First-principles data

HISS run on 4H-SiC, complex of a Mg-on-Si substitution and a P-on-C substitution, on the quasi-cubic site of C and the quasi-cubic site of Si, net spin 1 μB at charge 0 and 0 μB at charge -1 (remark: this method missed its lab check) finished: (0/−) thermodynamic transition level above the valence band edge = 1.13 eV, (0/−) thermodynamic transition level below the conduction band edge = 2.55 eV
PBEsol + non-self-consistent spin-orbit coupling on rescaled r2SCAN geometries run on intermetallic Pd2Al3 [P-3m1], unsupported Ø 0.74 nm nanowire with [10-10] axial orientation, made, 20-atom Al12Pd8 repeat unit, axial transport at 300 K (remark: not checked against measurements; partly reconstructed from the ideal cut; a lower structure may have been missed; very sensitive to the Fermi level) finished: G_ball = 2.55 G₀, ballistic electrical conductance divided by cross-section area = 0.457 ×10¹⁵ S/m², ballistic conductance per unit area relative to bulk = 0.806, conductivity normalised by its bulk value at the same constant τ = 0.392
HISS + one-dimensional multiphonon theory with HSE06 coupling run on hafnium zirconium oxide HfZrO4 [Pc], La-on-Hf substitution, total magnetic moment 3 μB for q = +2 and 2 μB for q = +1 (remark: the same atoms are lower as another defect; the spin is unsure; the host also self-traps holes; such values missed their lab check badly, and real capture can be far faster) finished: direct NMP hole capture cross section, 300 K, charge state +1 = 1.6e-16 cm²
rev-vdW-DF2 run on substitutional Sc at the Co site 0.9 Å below the Co/Si-terminated CoSi(100) surface, scandium relaxes away from the ideal site (remark: this method missed its lab check on pure metals) finished: energy change on moving the impurity to this site from an equivalent site 4.3 Å below the surface = -2.42 eV
optB88-vdW//rev-vdW-DF2 run on Ta(CH3)3Cl2* → Ta(CH3)3Cl* + Cl* on TaSi2(10-12), Si-terminated, 3.9 N(CH3)2 nm⁻² precoverage, slab cell with a surface area of 1.53 nm² (remark: the same calculation in rev-vdW-DF2 missed its lab check on clean surfaces' barriers; it binds differently on the clean surface) finished: ΔΔE_TS (covered − clean, each vs. gas phase) = 1.55 eV
r2SCAN+rVV10 on rev-vdW-DF2 geometries run on bare (100)-oriented MgO surface, ordered monolayer of the amine C6H7N (R-NH2 → RNH2*, R = phenyl), grafting density 3.25 molecules/nm², 2 per simulation cell (remark: not checked against measurements) finished: energy change per molecule on reaction of the gas with the uncoated surface (negative if energy is released) = -1.05 eV
HISS run on an O vacancy with added H near the interface of Hf0.5Zr0.5O2/SiO2 on Si(001), 0.1 Å into the amorphous SiO2 from interface 2, the first interface of SiO2 with Hf0.5Zr0.5O2 (remark: one site in one model; the passivant doesn't stay bonded at the defect; its depth differs with its charge; not checked against measurements) finished: H binding energy at fixed charge state q = +2 (free-atom reference, positive = bound) = 1.10 eV
r²SCAN run on t-phase ZrO2 (P42/nmc) doped with 6.25% La (cation-site basis) and 3.12% Cl (anion-site basis), cell and ions relaxed to zero stress, single Zr30La2O62Cl2 SQS cell (remark: not checked against measurements; the tetragonal cell is distorted, and is tetragonal only on average) finished: ε∞ (mean) = 5.01
PW6B95-D3(BJ)//ωB97X-D3(BJ) run on protonolysis reaction WO(OH)2Cl2(g) + H2O(g) → WO(OH)3Cl(g) + HCl(g) (remark: the same calculation in ωB97M-V missed its lab check on activation energies; the saddle lies below the separated products) finished: activation enthalpy at 298 K relative to the separated reactants on the singlet surface = 4.9 kJ mol⁻¹
rev-vdW-DF2//r2SCAN+rVV10 run on β-ZrF4(100) bearing one additional ZrF4 unit, reaction ZrBr2* + F* + HBr(g) → ZrBr3* + HF(g) at the added Zr atom (originally bonded to 6 F), 1.54 nm² slab cell (remark: not checked against measurements; a state may be metastable) finished: ΔE_uptake of the ligand = 0.14 eV
RPBE on r2SCAN geometries run on ZrN [Fm-3m], Be migration by the vacancy mechanism, on Zr's site, paired with a vacancy of Zr (remark: the same calculation in r2SCAN missed its lab check) finished: Q at fixed vacancy concentration = 2.61 eV
rev-vdW-DF2 run on atomic Cl adsorbate on Si-terminated t-WSi2(112) with 12.1 preadsorbed Si/nm², slab cell with a surface area of 1.24 nm² (remark: the surface itself rearranges) finished: shortest Cl-Si distance (adsorbate Cl, surface Si) = 2.11 Å
r2SCAN+rVV10 run on polar orthorhombic (Pca21) ZrO2 with Sc on 6.25% of the cation sites and Cl on 3.12% of the anion sites, cell and ions relaxed to zero stress, single Zr30Sc2O62Cl2 SQS cell (remark: not checked against measurements) finished: ε∞ (mean) = 5.09
PBE0-D3(BJ)/SMD//B3LYP-D4 run on wet chemical oxidation of the Si-Ge bond in SiGe (cluster model Si(GeH3)(OH)2-GeH3) by aqueous H2SO5, 3 extra explicit H2O, preassociated etchant at 1 mol/L, multistep oxidation (remark: this method missed its lab check) finished: Gibbs free energy of the reactant complex relative to the separated reactants at 25 °C = 3.3 kJ mol⁻¹, ΔG at 25 °C from the separated reactants to the first transition state (Si–O bond formation with hydrogen transfer) = 56.5 kJ mol⁻¹, ΔG(INT) vs. separated reactants (adduct, 25 °C) = 45.8 kJ mol⁻¹, G(TS2) − G(separated reactants), Ge–O forms, Si–Ge breaks, O–O breaks, 2 H transfers, 25 °C = 68.2 kJ mol⁻¹, ΔGPC relative to isolated reactants (T = 25 °C) = -459.7 kJ mol⁻¹
r²SCAN run on Re-doped InGaZnO4 (R3m, 11.1% of Zn sites substituted, 1.4×10²¹ cm⁻³), structure with Ga and Zn occupying different layers, periodically repeated neutral dopant, undoped r2SCAN lattice parameters, site symmetry 1, scalar-relativistic (remark: not checked against measurements; another form is close in energy, and other methods may prefer it) finished: computed mean energy of the 2nd-lowest spin-majority impurity band within the band gap above the VB edge = 1.37 eV, computed E_min − E_VBM of the second-lowest majority-spin impurity band in the gap = 1.35 eV, computed top of the second-lowest majority-spin impurity band in the gap above the valence band edge = 1.39 eV, occupation fraction of the 2nd-lowest majority-spin gap-state band = 100 %, fraction of the second-lowest majority-spin impurity band in the gap localized on Re = 68 %, contribution from atoms neighbouring the Re impurity to the second-lowest-lying majority-spin defect band in the gap = 20 %
r²SCAN run on zinc-blende ZnS [F-43m], S on Zn's site, in its lowest form at each charge (remark: not checked against measurements) finished: algebraically smallest eigenvalue of Pij, the elastic dipole tensor, in the -1 charge state with EF at the valence-band edge (positive if the crystal expands) = 3.1 eV, P2 (principal elastic dipole components ordered P1 ≤ P2 ≤ P3, positive = expansive), q = -1, EF = E_VBM = 4.4 eV, largest eigenvalue of the defect force-dipole tensor at charge -1, with the Fermi level at the valence band edge (positive when the defect expands the lattice) = 8.4 eV
ωB97M-V//ωB97X-D3(BJ) run on the gas-phase protolysis Nb(CH3)3Cl2 + HI → Nb(CH3)3ClI + HCl (remark: this method missed its lab check on transition metals' reaction enthalpies) finished: 298 K reaction enthalpy = 21.6 kJ mol⁻¹, ΔG of reaction at 100 °C and 1 bar = 19.8 kJ mol⁻¹, ΔG of reaction at 200 °C and 1 bar = 19.4 kJ mol⁻¹, ΔG of reaction at 300 °C and 1 bar = 19.0 kJ mol⁻¹, ΔG of reaction at 400 °C and 1 bar = 18.7 kJ mol⁻¹
DFT-LDA run on tetragonal (P42/nmc) Hf0.5Zr0.5O2 with Mg on 6.25% of the cation sites and Nb on 12.5% of the cation sites, stress-free, one quasi-random Hf13Zr13Nb4Mg2O64 cell (remark: the same calculation in r2SCAN+rVV10 missed its lab check; the tetragonal cell is distorted, and is tetragonal only on average) finished: mean static k value at fixed strain = 41.6, lowest principal static dielectric constant at constant strain = 20.3, intermediate principal component of the static permittivity tensor (clamped) = 48.8, greatest principal value of the static relative permittivity tensor at zero strain change = 55.8
optB88-vdW//rev-vdW-DF2 run on reaction Ni(iPr-amd)2* + H* → Ni(iPr-amd)* + HiPr-amd* on Ni/Si-terminated NiSi(010) (axes b < a < c), HiPr-amd: N,N'-diisopropylacetamidine, iPr-amd: N,N'-diisopropylacetamidinate (remark: the same calculation in rev-vdW-DF2 missed its lab check; the surface itself rearranges; the barrier may be far too high, as the path may not begin at the reactant's lowest pose; only an estimate, as no saddle converged) finished: Ea relative to separately adsorbed reactants = 1.30 eV
ωB97M-V/SMD//B3LYP-D4 run on aqueous scission of the Si-Si bond in SiF2-Si by F⁻ together with NH4⁺ on the edge of a 10-atom silicon cage terminated with H, a cluster model of Si (100), reactants plus 3 explicit H2O, preformed etchant complex conc. 1 M, associative mechanism (remark: this method missed its lab check) finished: ΔG‡ component at 25 °C from the electronic energy in vacuum = 56.0 kJ mol⁻¹, ΔΔG‡_solv (continuum model, 25 °C) = -2.9 kJ mol⁻¹, ZPE correction to the activation free energy at 25 °C = -1.4 kJ mol⁻¹, thermal enthalpy component of the free energy barrier at 25 °C = 0.2 kJ mol⁻¹, -TΔS term in the Gibbs free energy barrier at 25 °C = -3.3 kJ mol⁻¹
PBE0-D3(BJ) on r2SCAN+rVV10 geometries run on non-crystalline Zr2Al2O7, reaction Zr-O + H2 → Zr-H + H-O of one molecule with one Zr-O bond, for a single typical 2.16 Å bond, target Zr 6-fold coordinated by O, leaving O attached to 1 Al and 2 Zr at 117° and 125° to the bond (remark: barely checked against measurements; a learned potential made the glass; other bonds change too; probably about 0.2 eV too low, to judge by coupled cluster on molecules; the search is unsure in glasses with a metal; the attacked bond doesn't fully break) finished: relative TS energy ΔETS (w.r.t. the gas-phase reactant and guest-free glass) = 2.24 eV, reaction barrier measured from the molecule's most stable state beside the bond = 1.54 eV
r2SCAN + T-matrix and Boltzmann transport run on cubic InP [F-43m], interstitial Au, charge +1, defect conc. 1E20 cm-3, w/o free-carrier scattering (remark: this method missed its lab check on dopants that give free carriers; the defect's scattering is probably a little low) finished: phonon thermal conductivity at 300 K including only the defect's force-constant perturbation and not its mass = 20.4 W/(m·K)
HSE06 on r2SCAN geometries run on amorphous oxide of In and Zn in the atomic ratio 1:2, O atom (bonded to 1 In and 3 Zn at 1.98 to 2.08 Å), pristine structure from quench run 4 (remark: such values missed their lab check; a learned potential made the glass) finished: C_Q (e²qQ/h) of ¹⁷O = 3.68 MHz
r²SCAN run on Si2CN4 [Aea2], Ir-on-C substitution finished: Bader charge of the Ir atom in charge state +2 = 1.39 e, Bader charge of the Ir atom in charge state +1 = 1.28 e, Bader charge of the Ir atom in charge state 0 = 1.23 e, Bader charge of the Ir atom in charge state -1 = 0.47 e, Bader charge of the Ir atom in charge state -2 = 0.90 e, Bader charge of the Ir atom in charge state -4 = 0.84 e
PBE0-D3(BJ)/SMD//B3LYP-D4 with no outer waters run on aqueous conversion of [Zn(C7H3NO4)(H2O)4] (octahedral, singlet, ligand bound by 1 carboxyl O and 1 ring N) to [Zn(C7H3NO4)(H2O)2] (trigonal bipyramidal, singlet, ligand bound by 2 carboxyl O and 1 ring N), balanced by liquid water; ligand, in any protonation state: dipicolinate (remark: not checked against measurements) finished: standard Gibbs energy change at 25 °C = -22.3 kJ mol⁻¹
r2SCAN+rVV10 run on amorphous La2Si2O7, one H2 molecule, at one cell's lowest site, centred 2.7 Å from the nearest atom of the undisturbed glass, closest contact H to O 2.48 Å, at rest (remark: a learned potential made the glass) finished: highest harmonic frequency of the guest (host atoms fixed) = 4300 1/cm, harmonic wavenumber ν̃ of the 2nd highest guest mode in a rigid glass matrix = 470 1/cm, ω_harm of the guest (3rd highest mode, fixed host) = 420 1/cm, guest harm. vib. freq. (4th highest, glass fixed) = 340 1/cm, guest harm. vib. freq. (5th highest, glass fixed) = 250 1/cm, guest harm. vib. freq. (6th highest, glass fixed) = 170 1/cm
binary-encounter-Bethe (BEB) theory on G0W0 levels//ωB97X-D3(BJ) run on gaseous HfH(vinyl)3, name: hydridotrivinylhafnium (remark: not checked against measurements) finished: maximum total electron-impact ionization cross section = 21.7 Å², electron kinetic energy at the ionisation cross-section peak (E_peak) = 68 eV
HSE run on near-interface C_Si–H complex in SiO2/Si(001) model 3, distance from interface 1 into the Si: 3.6 Å (remark: one site in one model; not checked against measurements) finished: H binding energy at fixed charge state q = 0 (free-atom reference, positive = bound) = 2.10 eV, binding energy relative to an isolated H atom with the Fermi level at the Si valence band maximum (positive = bound) = 2.10 eV, BE relative to gas-phase atomic H (EF = (EC + EV)/2 of Si, positive = favorable binding) = 2.10 eV, binding energy relative to an isolated H atom with the Fermi level at the Si conduction band minimum (positive = bound) = 2.38 eV
harmonic transition-state theory on r2SCAN+rVV10//rev-vdW-DF2 run on the reaction RhCp(CO)2* → Rh(CO)2* + (Cp)* on Rh(211) precovered with 11.2 H per nm², 1.78 nm² cell (remark: the same calculation in rev-vdW-DF2 missed its lab check on clean surfaces' barriers; only an estimate, as no saddle converged; the slab's lower magnetic state isn't used; may be too fast, as any rise to the separated fragments isn't counted) finished: log10 of the reactive uptake coefficient at 300 °C, excluding site blocking by the layer = 0.0
ωB97X-D3(BJ) run on gaseous Ti(vinyl)(NMe2)3, name: tris(dimethylamido)(vinyl)titanium finished: ZPE = 7.852 eV
r²SCAN run on ferroelectric orthorhombic HfO2, complex of a Si-on-Hf substitution and a Ta-on-Hf substitution, charge +1, C1 symmetry, local vibrational mode: the 3rd highest of 3 (remark: the structure may be metastable in r2SCAN; may lie within the host's longitudinal optical band) finished: fraction of the mode's kinetic energy localized on the defect's Si atom = 0.32, fraction of the mode's kinetic energy on one O atom 1.69 Å from the defect Si atom = 0.19, fraction of the mode's kinetic energy on one O atom 1.70 Å from the defect Si atom = 0.15, fraction of the mode's kinetic energy on one O atom 1.67 Å from the defect Si atom = 0.05
transition-state theory on r2SCAN+rVV10 run on individual Fe atom on the (111) surface of Ir (remark: this method missed its lab check on barriers) finished: hopping rate per path in the easiest direction at 25 °C = 1.7e+08 s⁻¹, hopping rate per path in the easiest direction at 100 °C = 1.2e+09 s⁻¹, hopping rate per path in the easiest direction at 250 °C = 1.1e+10 s⁻¹, hopping rate per path in the easiest direction at 400 °C = 4e+10 s⁻¹